Relaxed structures from a DFT study of the reaction Zn-O-H* + InMe3 → Zn-O-InMe2* + CH4 (next cycle's ligand exchange; following O-H* + ZnMe2 → O-ZnMe* + CH4 and then O-ZnMe* + H2O → O-Zn(OH)* + CH4; the grafted Zn is bonded to one O and one OH of the surface) on α-cristobalite SiO2(101) with 4.9 single silanols per nm²

They can include metastable forms, forms that only their symmetry keeps from distorting, and reference structures, such as a clean host or a free molecule. Many lattices were held, and may come from another functional. Learned potentials proposed many of the starting structures, and made any amorphous part.

A slab (3 C, 25 H, 1 In, 65 O, 32 Si and 1 Zn atoms), relaxed in r2SCAN+rVV10 with the first 40 atoms held:
127
Lattice="12.8567 0 0 -2.0524 12.6918 0 0 0 27.5" pbc="T T F"
H 7.08 2.814 6
H 3.353 5.987 6
H -0.375 9.16 6
H 8.755 12.333 6
H 1.73 0.184 6.474
H 10.859 3.357 6.474
H 7.132 6.53 6.474
H 3.405 9.703 6.474
O 5.86 1.102 7.332
O 2.133 4.275 7.332
O 11.262 7.448 7.332
O 7.535 10.621 7.332
Si 6.589 2.542 7.355
Si 2.862 5.715 7.355
Si -0.866 8.888 7.355
Si 8.264 12.061 7.355
Si 2.254 0.294 7.843
O 9.266 0.518 7.774
Si 11.383 3.467 7.843
O 5.539 3.691 7.774
Si 7.656 6.64 7.843
O 1.812 6.864 7.774
Si 3.929 9.813 7.843
O 10.942 10.037 7.774
O 0 2.816 7.898
O 9.129 5.989 7.898
O 5.402 9.162 7.898
O 1.675 12.335 7.898
Si 5.232 0.017 8.345
O 2.383 1.84 8.29
Si 1.505 3.19 8.345
O 11.512 5.013 8.29
Si 10.634 6.363 8.345
O 7.785 8.186 8.29
Si 6.907 9.536 8.345
O 4.058 11.358 8.29
O 7.806 2.577 8.414
O 4.078 5.75 8.414
O 0.351 8.923 8.414
O 9.48 12.096 8.414
Si 1.647 8.069 8.842
Si 10.781 11.239 8.848
Si 9.105 1.72 8.856
O 10.409 2.673 8.869
Si 5.373 4.892 8.857
O 6.682 5.842 8.868
O 2.959 9.014 8.868
O -0.773 12.193 8.866
O 5.293 0.653 9.826
O 1.521 3.823 9.831
O 10.664 6.969 9.841
O 6.969 10.133 9.847
O 1.392 7.514 10.332
O 10.581 10.653 10.338
O 8.91 1.149 10.36
O 5.136 4.343 10.358
O 1.81 11.589 11.141
Si 4.615 0.326 11.248
O 0.105 2.122 11.241
Si 0.886 3.542 11.288
O 9.24 5.289 11.288
Si 10.042 6.698 11.303
O 5.601 8.381 11.256
Si 6.348 9.814 11.298
O 3.577 1.499 11.615
O 5.292 10.996 11.638
O -0.138 4.727 11.673
O 9.022 7.905 11.656
Si 1.955 7.66 11.835
Si -1.732 10.848 11.849
Si 9.415 1.311 11.892
Si 5.648 4.455 11.892
O 3.424 6.997 11.906
O 7.135 3.842 12
O -0.264 10.204 12.022
O 10.89 0.693 12.087
O -1.612 12.407 12.245
O 9.489 2.857 12.349
Si 4.927 7.386 12.347
O 2.114 9.21 12.301
Si 1.268 10.611 12.329
O 5.781 0.306 12.383
Si 12.434 1.077 12.367
O 2.069 3.521 12.39
Si 8.653 4.24 12.384
O 5.745 5.993 12.401
O 11.206 6.705 12.422
O 7.485 9.841 12.452
Si 5.064 12.173 12.714
O 8.387 0.46 12.827
Si 3.362 2.628 12.763
O 4.654 3.597 12.835
Si -0.31 5.875 12.811
O 0.954 6.878 12.819
Si 8.856 9.043 12.796
O 10.1 10.072 12.828
O 4.989 8.229 13.737
O 1.548 11.332 13.74
O 12.576 1.727 13.847
O 8.824 4.843 13.88
H 8.547 5.75 14.054
H 3.246 0.928 14.187
H 0.615 1.857 14.185
O 3.039 1.874 14.169
O 4.744 11.429 14.175
O -0.404 5.256 14.301
H 3.04 6.013 14.254
O 8.715 8.34 14.256
H 11.823 4.542 14.446
H 5.372 10.727 14.408
H 4.582 7.883 14.542
H 0.251 8.771 14.547
Zn 2.84 10.506 14.713
H 9.479 8.425 14.835
C 3.106 5.96 15.342
H 2.683 4.992 15.631
H 4.158 5.947 15.65
C 0.169 8.467 15.593
H -0.64 7.73 15.651
O 3.463 9.308 15.936
H -0.113 9.338 16.193
In 1.971 7.508 16.388
H 3.672 9.675 16.802
C 2.297 7.663 18.541
H 3.368 7.674 18.764
H 1.847 8.571 18.952
H 1.865 6.81 19.071

A slab (3 C, 25 H, 1 In, 65 O, 32 Si and 1 Zn atoms), relaxed in r2SCAN+rVV10 with the first 40 atoms held:
127
Lattice="12.8567 0 0 -2.0524 12.6918 0 0 0 27.5" pbc="T T F"
H 7.08 2.814 6
H 3.353 5.987 6
H -0.375 9.16 6
H 8.755 12.333 6
H 1.73 0.184 6.474
H 10.859 3.357 6.474
H 7.132 6.53 6.474
H 3.405 9.703 6.474
O 5.86 1.102 7.332
O 2.133 4.275 7.332
O 11.262 7.448 7.332
O 7.535 10.621 7.332
Si 6.589 2.542 7.355
Si 2.862 5.715 7.355
Si -0.866 8.888 7.355
Si 8.264 12.061 7.355
Si 2.254 0.294 7.843
O 9.266 0.518 7.774
Si 11.383 3.467 7.843
O 5.539 3.691 7.774
Si 7.656 6.64 7.843
O 1.812 6.864 7.774
Si 3.929 9.813 7.843
O 10.942 10.037 7.774
O 0 2.816 7.898
O 9.129 5.989 7.898
O 5.402 9.162 7.898
O 1.675 12.335 7.898
Si 5.232 0.017 8.345
O 2.383 1.84 8.29
Si 1.505 3.19 8.345
O 11.512 5.013 8.29
Si 10.634 6.363 8.345
O 7.785 8.186 8.29
Si 6.907 9.536 8.345
O 4.058 11.358 8.29
O 7.806 2.577 8.414
O 4.078 5.75 8.414
O 0.351 8.923 8.414
O 9.48 12.096 8.414
Si 1.652 8.07 8.846
Si 9.102 1.716 8.861
O 10.408 2.671 8.868
Si 5.377 4.897 8.865
O 6.69 5.837 8.864
O 2.955 9.022 8.868
Si 10.773 11.235 8.855
O -0.777 12.189 8.865
O 5.291 0.642 9.832
O 1.508 3.803 9.842
O 10.648 6.988 9.833
O 7.009 10.205 9.791
O 10.541 10.649 10.344
O 8.888 1.157 10.366
O 5.149 4.412 10.392
O 1.459 7.515 10.358
O 5.603 8.434 11.137
Si 6.309 9.884 11.195
O 1.627 11.738 11.152
Si 4.582 0.388 11.254
O 0.039 2.194 11.323
Si 0.876 3.58 11.31
O 9.274 5.311 11.328
Si 10.016 6.752 11.295
O 5.224 11.062 11.437
O 3.653 1.655 11.595
O 8.986 7.944 11.643
O -0.082 4.842 11.659
Si 9.336 1.3 11.919
Si 5.64 4.607 11.931
Si 2.009 7.787 11.852
Si 11.022 10.85 11.878
O 10.823 0.719 12.135
O 7.112 3.965 12.083
O 3.47 7.196 12.11
O -0.36 10.222 12.072
O 2.06 9.361 12.235
O -1.705 12.419 12.24
O 7.451 9.999 12.33
Si 1.147 10.727 12.335
O 5.714 0.251 12.417
Si 12.365 1.101 12.41
O 9.399 2.848 12.381
O 2.05 3.572 12.42
Si 8.654 4.279 12.426
O 5.762 6.14 12.426
O 11.221 6.817 12.382
Si 5.029 7.601 12.438
Si 5.008 12.088 12.66
O 8.302 0.417 12.823
Si 3.388 2.731 12.776
Si -0.303 5.997 12.764
Si 8.719 9.091 12.768
O 4.618 3.775 12.879
O 0.984 7.007 12.875
O 10.018 10.053 12.867
O 5.253 8.481 13.743
O 1.454 11.385 13.768
O 12.528 1.7 13.909
O 8.922 4.887 13.914
H 5.133 10.149 13.877
O 4.743 11.095 13.976
H 8.629 5.789 14.094
H 3.309 0.997 14.184
H 0.572 1.85 14.224
O 3.097 1.943 14.169
O 8.355 8.375 14.181
O -0.402 5.422 14.282
H 7.393 8.375 14.338
H 11.643 4.963 14.529
H 3.283 5.43 14.466
Zn 2.86 10.397 14.455
H -0.424 8.878 14.742
H 3.986 8.461 14.856
O 3.132 8.765 15.279
C 2.796 5.491 15.442
In 1.574 7.224 15.431
H 2.203 4.591 15.601
C -0.091 8.515 15.718
H 3.562 5.576 16.213
H -0.92 7.99 16.192
H 0.195 9.372 16.331
H 2.859 8.068 17.953
H 2.171 6.491 18.441
H 1.174 7.97 18.543
C 2.181 7.563 18.643
H 2.53 7.725 19.662

A slab (3 C, 25 H, 1 In, 65 O, 32 Si and 1 Zn atoms), relaxed in r2SCAN+rVV10 with the first 40 atoms held:
127
Lattice="12.8567 0 0 -2.0524 12.6918 0 0 0 27.5" pbc="T T F"
H 7.08 2.814 6
H 3.353 5.987 6
H -0.375 9.16 6
H 8.755 12.333 6
H 1.73 0.184 6.474
H 10.859 3.357 6.474
H 7.132 6.53 6.474
H 3.405 9.703 6.474
O 5.86 1.102 7.332
O 2.133 4.275 7.332
O 11.262 7.448 7.332
O 7.535 10.621 7.332
Si 6.589 2.542 7.355
Si 2.862 5.715 7.355
Si -0.866 8.888 7.355
Si 8.264 12.061 7.355
Si 2.254 0.294 7.843
O 9.266 0.518 7.774
Si 11.383 3.467 7.843
O 5.539 3.691 7.774
Si 7.656 6.64 7.843
O 1.812 6.864 7.774
Si 3.929 9.813 7.843
O 10.942 10.037 7.774
O 0 2.816 7.898
O 9.129 5.989 7.898
O 5.402 9.162 7.898
O 1.675 12.335 7.898
Si 5.232 0.017 8.345
O 2.383 1.84 8.29
Si 1.505 3.19 8.345
O 11.512 5.013 8.29
Si 10.634 6.363 8.345
O 7.785 8.186 8.29
Si 6.907 9.536 8.345
O 4.058 11.358 8.29
O 7.806 2.577 8.414
O 4.078 5.75 8.414
O 0.351 8.923 8.414
O 9.48 12.096 8.414
Si 5.376 4.897 8.843
Si 9.103 1.719 8.851
O 10.409 2.671 8.868
O 6.684 5.844 8.868
Si 1.652 8.067 8.857
O 2.956 9.02 8.863
Si 10.775 11.235 8.856
O -0.775 12.191 8.866
O 5.3 0.63 9.843
O 10.676 6.989 9.83
O 6.945 10.187 9.818
O 1.514 3.779 9.855
O 8.872 1.157 10.348
O 5.143 4.331 10.337
O 10.539 10.653 10.341
O 1.476 7.5 10.357
Si 4.583 0.325 11.249
O 9.273 5.286 11.246
O 5.531 8.463 11.196
O 1.731 11.626 11.172
O 0.054 2.122 11.298
Si 0.857 3.528 11.311
Si 10.038 6.716 11.282
Si 6.292 9.891 11.255
O 3.599 1.558 11.602
O 8.991 7.9 11.617
O 5.242 11.073 11.606
O -0.122 4.755 11.675
Si 5.678 4.521 11.849
Si 9.362 1.33 11.88
Si 1.964 7.724 11.89
Si 11.06 10.816 11.87
O 7.138 3.856 11.996
O -0.33 10.177 12.013
O 10.816 0.666 12.064
O 3.443 7.103 12.11
O 9.492 2.879 12.32
Si 8.664 4.268 12.346
O 5.813 6.069 12.282
O 2.068 9.279 12.29
O -1.696 12.38 12.273
Si 12.35 1.047 12.386
O 2.031 3.481 12.439
O 11.192 6.728 12.409
Si 4.988 7.46 12.357
O 7.446 9.909 12.384
Si 1.183 10.641 12.375
O 5.687 0.289 12.467
Si 3.408 2.699 12.721
O 8.289 0.557 12.82
O 4.638 3.735 12.811
Si -0.317 5.912 12.805
O 0.94 6.918 12.839
Si 8.758 9.032 12.753
O 10.03 10.022 12.839
Si 5.036 12.179 12.763
O 8.808 5.029 13.778
O 5.215 8.186 13.803
O 1.299 11.376 13.774
O 12.412 1.683 13.879
O 3.325 1.874 14.149
H 6.127 8.172 14.135
O 8.383 8.311 14.166
H 4.844 10.496 14.226
O 4.829 11.465 14.214
H 0.416 1.802 14.291
O -0.439 5.285 14.289
H 8.779 7.443 14.319
H 8.237 4.679 14.489
H 11.679 4.692 14.456
Zn 2.308 12.678 14.509
H 6.847 3.176 14.766
H 3.396 2.393 14.981
H 6.284 4.769 15.358
C 6.704 3.802 15.652
O 5.367 0.732 15.845
H 6.129 0.178 16.047
H 2.848 3.872 15.985
H 7.654 3.939 16.179
H 2.504 2.323 16.811
C 3.173 3.191 16.781
In 5.327 2.696 16.963
H 2.984 3.737 17.711
H 6.956 1.466 18.809
C 6.003 1.994 18.899
H 5.271 1.315 19.342
H 6.151 2.831 19.586

A slab (3 C, 25 H, 1 In, 65 O, 32 Si and 1 Zn atoms), relaxed in r2SCAN+rVV10 with the first 40 atoms held:
127
Lattice="12.8567 0 0 -2.0524 12.6918 0 0 0 27.5" pbc="T T F"
H 7.08 2.814 6
H 3.353 5.987 6
H -0.375 9.16 6
H 8.755 12.333 6
H 1.73 0.184 6.474
H 10.859 3.357 6.474
H 7.132 6.53 6.474
H 3.405 9.703 6.474
O 5.86 1.102 7.332
O 2.133 4.275 7.332
O 11.262 7.448 7.332
O 7.535 10.621 7.332
Si 6.589 2.542 7.355
Si 2.862 5.715 7.355
Si -0.866 8.888 7.355
Si 8.264 12.061 7.355
Si 2.254 0.294 7.843
O 9.266 0.518 7.774
Si 11.383 3.467 7.843
O 5.539 3.691 7.774
Si 7.656 6.64 7.843
O 1.812 6.864 7.774
Si 3.929 9.813 7.843
O 10.942 10.037 7.774
O 0 2.816 7.898
O 9.129 5.989 7.898
O 5.402 9.162 7.898
O 1.675 12.335 7.898
Si 5.232 0.017 8.345
O 2.383 1.84 8.29
Si 1.505 3.19 8.345
O 11.512 5.013 8.29
Si 10.634 6.363 8.345
O 7.785 8.186 8.29
Si 6.907 9.536 8.345
O 4.058 11.358 8.29
O 7.806 2.577 8.414
O 4.078 5.75 8.414
O 0.351 8.923 8.414
O 9.48 12.096 8.414
Si 5.381 4.897 8.847
Si 9.103 1.72 8.85
O 10.411 2.669 8.867
O 6.683 5.85 8.866
Si 1.649 8.066 8.86
O 2.955 9.017 8.864
Si 10.773 11.235 8.854
O -0.776 12.189 8.867
O 5.292 0.623 9.846
O 10.68 7.018 9.814
O 6.935 10.184 9.82
O 1.53 3.762 9.861
O 8.87 1.159 10.346
O 5.197 4.336 10.35
O 10.51 10.661 10.338
O 1.457 7.494 10.359
O 9.296 5.254 11.16
Si 10.02 6.704 11.245
O 5.485 8.479 11.19
O 1.739 11.61 11.177
Si 4.586 0.314 11.26
O 0.08 2.1 11.32
Si 0.894 3.502 11.322
Si 6.273 9.892 11.254
O 3.595 1.544 11.614
O 8.947 7.857 11.598
O 5.241 11.084 11.616
O -0.102 4.721 11.674
Si 9.369 1.323 11.875
Si 5.707 4.549 11.871
Si 1.932 7.704 11.899
Si 11.033 10.783 11.867
O 10.822 0.646 12.047
O -0.35 10.154 11.964
O 7.185 3.946 12.083
O 3.412 7.091 12.116
O 9.528 2.873 12.306
Si 8.739 4.282 12.342
O 5.796 6.103 12.295
O 2.03 9.256 12.309
O -1.731 12.333 12.331
Si 12.356 1.028 12.387
O 11.182 6.736 12.368
Si 4.952 7.479 12.358
O 7.433 9.885 12.379
Si 1.153 10.625 12.36
O 5.688 0.289 12.474
O 2.064 3.478 12.453
Si 3.443 2.688 12.74
Si 8.73 8.986 12.742
O 8.299 0.558 12.82
O 4.667 3.734 12.803
Si -0.36 5.887 12.771
O 0.91 6.879 12.847
O 10.016 9.962 12.827
Si 5.035 12.188 12.778
O 12.523 1.747 13.842
O 8.977 5.072 13.751
O 5.167 8.225 13.797
O 1.215 11.357 13.76
H 9.859 4.977 14.143
O 3.42 1.88 14.177
O -0.744 5.217 14.207
H 6.065 8.175 14.158
O 8.364 8.258 14.152
H 4.847 10.505 14.232
O 4.844 11.474 14.229
H 8.659 7.343 14.252
H 6.832 2.761 14.497
H -0.277 4.413 14.459
H 12.487 1.186 14.621
Zn 2.177 12.627 14.596
H 3.594 2.427 14.983
C 7.183 2.889 15.525
H 7.603 3.892 15.615
H 3.544 4.254 15.607
H 7.984 2.165 15.705
O 5.114 0.456 16.108
H 3.855 12.61 16.211
C 3.611 3.62 16.5
H 2.683 3.045 16.606
In 5.538 2.548 16.905
H 3.612 4.314 17.347
C 5.759 2.067 19.009
H 6.483 1.26 19.148
H 4.803 1.749 19.429
H 6.111 2.932 19.576

A slab (3 C, 25 H, 1 In, 65 O, 32 Si and 1 Zn atoms), relaxed in r2SCAN+rVV10 with the first 40 atoms held:
127
Lattice="12.8567 0 0 -2.0524 12.6918 0 0 0 27.5" pbc="T T F"
H 7.08 2.814 6
H 3.353 5.987 6
H -0.375 9.16 6
H 8.755 12.333 6
H 1.73 0.184 6.474
H 10.859 3.357 6.474
H 7.132 6.53 6.474
H 3.405 9.703 6.474
O 5.86 1.102 7.332
O 2.133 4.275 7.332
O 11.262 7.448 7.332
O 7.535 10.621 7.332
Si 6.589 2.542 7.355
Si 2.862 5.715 7.355
Si -0.866 8.888 7.355
Si 8.264 12.061 7.355
Si 2.254 0.294 7.843
O 9.266 0.518 7.774
Si 11.383 3.467 7.843
O 5.539 3.691 7.774
Si 7.656 6.64 7.843
O 1.812 6.864 7.774
Si 3.929 9.813 7.843
O 10.942 10.037 7.774
O 0 2.816 7.898
O 9.129 5.989 7.898
O 5.402 9.162 7.898
O 1.675 12.335 7.898
Si 5.232 0.017 8.345
O 2.383 1.84 8.29
Si 1.505 3.19 8.345
O 11.512 5.013 8.29
Si 10.634 6.363 8.345
O 7.785 8.186 8.29
Si 6.907 9.536 8.345
O 4.058 11.358 8.29
O 7.806 2.577 8.414
O 4.078 5.75 8.414
O 0.351 8.923 8.414
O 9.48 12.096 8.414
Si 9.104 1.719 8.849
Si 5.382 4.897 8.848
O 10.409 2.671 8.867
O 6.683 5.851 8.865
Si 1.649 8.066 8.859
O 2.955 9.018 8.864
Si 10.775 11.236 8.855
O -0.776 12.191 8.866
O 5.287 0.631 9.841
O 10.665 7.007 9.822
O 6.931 10.191 9.817
O 1.52 3.778 9.851
O 8.876 1.143 10.34
O 10.53 10.67 10.346
O 5.207 4.333 10.35
O 1.456 7.497 10.359
O 9.251 5.3 11.22
O 5.468 8.509 11.198
O 1.717 11.65 11.193
Si 4.573 0.351 11.256
O 0.043 2.143 11.317
Si 0.865 3.539 11.305
Si 10.003 6.735 11.262
Si 6.259 9.921 11.252
O 3.593 1.595 11.588
O -0.126 4.768 11.639
O 8.953 7.913 11.603
O 5.231 11.12 11.602
Si 9.368 1.33 11.869
Si 5.698 4.564 11.876
Si 1.928 7.721 11.898
Si 11.042 10.819 11.878
O -0.347 10.186 12.014
O 10.821 0.66 12.066
O 7.162 3.942 12.13
O 3.406 7.103 12.124
O 9.524 2.887 12.267
O 5.799 6.125 12.271
O 2.033 9.276 12.291
O -1.714 12.377 12.316
Si 12.355 1.059 12.392
O 2.035 3.528 12.432
Si 8.718 4.283 12.372
O 11.162 6.763 12.389
Si 4.947 7.496 12.36
O 7.418 9.926 12.378
Si 1.167 10.651 12.383
O 5.68 0.329 12.465
Si 3.411 2.734 12.717
Si 8.723 9.042 12.745
O 8.289 0.585 12.821
O 4.633 3.78 12.806
Si -0.372 5.911 12.763
O 0.896 6.906 12.846
O 10.005 10.022 12.836
Si 5.021 12.218 12.769
O 12.532 1.77 13.85
O 8.952 4.978 13.827
O 5.163 8.228 13.804
O 1.282 11.363 13.79
O 3.336 1.912 14.135
H 9.86 4.943 14.166
O -0.736 5.203 14.187
H 6.064 8.188 14.16
O 8.346 8.327 14.159
H 4.824 10.534 14.226
O 4.821 11.502 14.217
H 8.706 7.447 14.324
H -0.308 4.363 14.386
H -0.192 1.198 14.613
Zn 2.205 12.688 14.587
H 3.393 2.443 14.962
H 1.855 0.392 15.756
O 5.229 0.793 15.922
H 4.415 3.94 15.917
H 2.634 3.893 16.01
H 5.959 0.249 16.235
C 3.562 3.654 16.543
C 2.112 0.271 16.815
H 0.297 11.909 16.984
H 1.212 0.499 17.395
In 3.737 1.621 17.439
H 3.583 4.327 17.406
H 5.805 1.934 19.203
C 4.832 1.445 19.295
H 4.991 0.398 19.563
H 4.29 1.925 20.113

A slab (3 C, 25 H, 1 In, 65 O, 32 Si and 1 Zn atoms), relaxed in r2SCAN+rVV10 with the first 40 atoms held:
127
Lattice="12.8567 0 0 -2.0524 12.6918 0 0 0 27.5" pbc="T T F"
H 7.08 2.814 6
H 3.353 5.987 6
H -0.375 9.16 6
H 8.755 12.333 6
H 1.73 0.184 6.474
H 10.859 3.357 6.474
H 7.132 6.53 6.474
H 3.405 9.703 6.474
O 5.86 1.102 7.332
O 2.133 4.275 7.332
O 11.262 7.448 7.332
O 7.535 10.621 7.332
Si 6.589 2.542 7.355
Si 2.862 5.715 7.355
Si -0.866 8.888 7.355
Si 8.264 12.061 7.355
Si 2.254 0.294 7.843
O 9.266 0.518 7.774
Si 11.383 3.467 7.843
O 5.539 3.691 7.774
Si 7.656 6.64 7.843
O 1.812 6.864 7.774
Si 3.929 9.813 7.843
O 10.942 10.037 7.774
O 0 2.816 7.898
O 9.129 5.989 7.898
O 5.402 9.162 7.898
O 1.675 12.335 7.898
Si 5.232 0.017 8.345
O 2.383 1.84 8.29
Si 1.505 3.19 8.345
O 11.512 5.013 8.29
Si 10.634 6.363 8.345
O 7.785 8.186 8.29
Si 6.907 9.536 8.345
O 4.058 11.358 8.29
O 7.806 2.577 8.414
O 4.078 5.75 8.414
O 0.351 8.923 8.414
O 9.48 12.096 8.414
Si 9.108 1.719 8.853
O 10.407 2.677 8.868
Si 5.379 4.894 8.856
O 6.682 5.849 8.866
Si 1.65 8.066 8.855
O 2.956 9.018 8.865
Si 10.779 11.237 8.855
O -0.776 12.194 8.865
O 5.217 0.653 9.835
O 1.515 3.848 9.813
O 10.647 7.005 9.825
O 6.965 10.177 9.819
O 10.567 10.656 10.345
O 8.931 1.143 10.357
O 5.198 4.341 10.367
O 1.458 7.486 10.351
O 0.058 2.189 11.239
Si 0.831 3.614 11.248
O 5.45 8.528 11.204
Si 6.257 9.931 11.234
Si 4.545 0.432 11.291
O 9.172 5.362 11.251
Si 9.965 6.777 11.263
O 1.71 11.716 11.294
O 5.239 11.156 11.51
O -0.198 4.821 11.566
O 8.948 7.99 11.589
O 3.576 1.671 11.659
Si 9.402 1.367 11.893
Si 5.647 4.567 11.909
Si 1.911 7.73 11.89
Si 11.065 10.868 11.876
O -0.336 10.233 12.101
O 10.87 0.778 12.183
O 7.114 3.955 12.194
O 3.386 7.115 12.151
O -1.674 12.44 12.229
O 9.479 2.933 12.267
O 5.768 6.136 12.285
O 2.037 9.287 12.256
O 5.762 0.453 12.386
Si 12.433 1.136 12.384
O 1.991 3.668 12.367
Si 8.669 4.323 12.395
O 11.117 6.798 12.401
Si 4.927 7.511 12.364
O 7.383 9.962 12.397
Si 1.194 10.671 12.457
Si -0.41 5.932 12.729
Si 8.722 9.112 12.74
Si 5.026 12.257 12.664
O 8.343 0.557 12.83
Si 3.299 2.813 12.786
O 0.86 6.926 12.83
O 9.985 10.112 12.83
O 4.592 3.795 12.861
O -0.151 1.806 13.844
O 5.173 8.258 13.805
O 8.933 4.992 13.86
O 1.394 11.297 13.888
H 9.86 4.983 14.148
O -0.762 5.188 14.14
H 6.083 8.196 14.135
H 4.995 10.516 14.093
O 4.728 11.45 14.076
H 0.772 1.777 14.15
O 2.904 2.191 14.222
O 8.364 8.384 14.157
H -0.351 4.33 14.301
H 8.758 7.519 14.319
H 5.591 1.259 14.577
H 3.604 1.681 14.707
Zn 2.712 11.584 15.142
O 4.997 0.955 15.276
H 8.248 0.308 15.829
H 3.324 9.685 16.475
C 8.048 0.722 16.817
H 8.381 1.761 16.845
C 3.248 10.713 16.856
In 5.945 0.626 17.193
H 4.22 10.855 17.353
H 8.606 0.156 17.565
H 2.471 10.704 17.623
H 3.413 0.821 18.063
C 4.361 0.957 18.585
H 4.406 1.972 18.983
H 4.421 0.251 19.414

A slab (16 H, 65 O, 32 Si and 1 Zn atoms), relaxed in r2SCAN+rVV10 with the first 40 atoms held:
114
Lattice="12.8567 0 0 -2.0524 12.6918 0 0 0 27.5" pbc="T T F"
H 7.08 2.814 6
H 3.353 5.987 6
H -0.375 9.16 6
H 8.755 12.333 6
H 1.73 0.184 6.474
H 10.859 3.357 6.474
H 7.132 6.53 6.474
H 3.405 9.703 6.474
O 5.86 1.102 7.332
O 2.133 4.275 7.332
O 11.262 7.448 7.332
O 7.535 10.621 7.332
Si 6.589 2.542 7.355
Si 2.862 5.715 7.355
Si -0.866 8.888 7.355
Si 8.264 12.061 7.355
Si 2.254 0.294 7.843
O 9.266 0.518 7.774
Si 11.383 3.467 7.843
O 5.539 3.691 7.774
Si 7.656 6.64 7.843
O 1.812 6.864 7.774
Si 3.929 9.813 7.843
O 10.942 10.037 7.774
O 0 2.816 7.898
O 9.129 5.989 7.898
O 5.402 9.162 7.898
O 1.675 12.335 7.898
Si 5.232 0.017 8.345
O 2.383 1.84 8.29
Si 1.505 3.19 8.345
O 11.512 5.013 8.29
Si 10.634 6.363 8.345
O 7.785 8.186 8.29
Si 6.907 9.536 8.345
O 4.058 11.358 8.29
O 7.806 2.577 8.414
O 4.078 5.75 8.414
O 0.351 8.923 8.414
O 9.48 12.096 8.414
Si 1.651 8.069 8.849
Si 10.78 11.239 8.846
Si 9.105 1.72 8.854
O 10.409 2.673 8.868
Si 5.374 4.892 8.856
O 6.683 5.841 8.867
O 2.957 9.02 8.867
O -0.774 12.193 8.866
O 5.295 0.659 9.822
O 1.517 3.824 9.832
O 10.662 6.977 9.837
O 6.956 10.148 9.839
O 10.574 10.65 10.335
O 8.907 1.152 10.356
O 5.135 4.331 10.352
O 1.439 7.516 10.351
O 1.759 11.646 11.144
Si 4.603 0.361 11.241
O 5.575 8.399 11.23
O 0.078 2.175 11.274
Si 0.882 3.582 11.295
O 9.221 5.314 11.288
Si 10.022 6.723 11.294
Si 6.322 9.83 11.286
O 3.588 1.558 11.592
O 9.006 7.937 11.63
O 5.272 11.022 11.628
O -0.108 4.801 11.668
Si -1.753 10.866 11.847
Si 9.41 1.328 11.886
Si 5.65 4.477 11.882
Si 1.968 7.707 11.867
O 7.129 3.843 12.005
O 3.426 7.051 12.044
O -0.288 10.22 12.04
O 10.88 0.704 12.093
O -1.624 12.431 12.216
O 9.493 2.878 12.33
O 2.114 9.274 12.28
Si 1.238 10.656 12.33
O 5.762 0.322 12.381
Si 12.42 1.098 12.375
O 2.065 3.555 12.398
Si 8.646 4.253 12.378
O 5.771 6.018 12.35
O 11.185 6.743 12.415
Si 4.964 7.424 12.39
O 7.469 9.875 12.43
Si 5.055 12.2 12.703
O 8.375 0.489 12.823
Si 3.364 2.665 12.757
O 4.645 3.649 12.845
Si -0.319 5.939 12.808
Si 8.829 9.068 12.777
O 10.075 10.099 12.832
O 0.927 6.969 12.853
O 5.189 8.197 13.775
O 1.521 11.358 13.752
O 12.562 1.706 13.871
O 8.83 4.852 13.877
H 8.513 5.745 14.058
H 3.267 0.956 14.182
H 0.599 1.876 14.197
O 3.045 1.898 14.156
O 8.682 8.343 14.226
O 4.737 11.479 14.175
O -0.429 5.322 14.298
H 11.706 4.707 14.468
H 4.541 8.358 14.513
H 5.419 10.87 14.497
Zn 2.886 10.493 14.601
H 9.401 8.482 14.847
O 3.623 9.171 15.596
H 2.986 8.631 16.073
